Computed values

Li3Hg2In3S8 (P-4) / DFT-r2SCAN / enthalpy of formation -0.92 eV atom⁻¹